Simulation summary

r2SCAN+rVV10 gives 1T-GeS<sub>2</sub> a magnetic moment per atom of 0.0 Bohr magnetons per atom.